Compound, Symmetry, Case, Method, Result
layered CrLiO2, No. 166, T = 300 K, r2SCAN+U, median free path (heat carriers) 18 nm; median speed (heat carriers) 4.7 km/s; median lifetime (heat carriers) 3.5 ps
orthorhombic sodium platinum sulfide (Na2PtS2), No. 36, -, r2SCAN, mean phonon frequency (Na) 150 cm-1; mean phonon frequency (Pt) 119 cm-1; mean phonon frequency (S) 254 cm-1